Simulation summary

Within HSE03, monteponite (CdO) is found to have a calculated energy band gap of 0.65 eV. As measured, it has an optical gap of 2.2 eV.
Ta2AlScO8 (I-4, no. 82) was studied in PBEsol, where its volume equals 10.1 Å³/atom.